Calculated properties

Compound	Space group	System	Theory	Substitution energy [eV]
Zn4S2SeTe	P-4m2	O substituting for S, 1 in 8	r²SCAN	-0.25
Hf3Si2	P4/mbm, #127	point defect Au_Hf (4-fold site), 1 in 24	r²SCAN	0.99